First-principles data

PBEsol on HSE06 geometries gives Ir at an interstitial site (Ir$_{i}$) in sapphire (alumina) (charge 0, spin 1/2, about C1 symmetry, nucleus: Ir with 5 O at 2.01 to 2.48 Å and 1 Al at 2.18 Å, part of the defect and with the most spin) (remark: transition-metal guests' couplings missed their lab check; this charge is never the stable one; the orbital term is left out, and may be large; the isotropic part lacks core polarization) an anisotropic ¹⁹³Ir hyperfine constant b (A∥ = a + 2b) of -24.7 MHz.